{"formula": "low-density amorphous structure of InGaZnO4 at 4.75 grams per cubic centimetre", "case": "Zn atom (bonded to 4 O; 3.80 Å from the defect) at interstitial H (charge -1; as H on metal; nearest metals In at 1.7 Å, Zn at 3.2 Å, Ga at 3.4 Å, Ga at 3.7 Å and Zn at 3.8 Å)", "xc": "r²SCAN", "remark": "not checked against measurements; a learned potential made the glass; usually not the lowest form at this charge; without the cell's charged background, about 0.2 eV higher per unit of positive charge; with the core hole its sign may differ", "initial-state chemical shift of the Zn 1s binding energy from its mean in the defect-free film [eV]": -0.69, "change in the atom's initial-state Zn 1s binding energy on introducing the defect [eV]": -0.17}